First-principles data

According to DFT (LDA), a bilayer of GaSe-type GaInS2 (S-In-Ga-S from the bottom) on SnS2 in AbC AccA stacking (sites lettered from the bottom, anions in capitals, strained to a common lattice) (remark: not checked against measurements) has an absolute VBM position (referenced to the vacuum above) of -6.152 eV and a vacuum-aligned CBM (top-side vacuum reference) of -4.993 eV.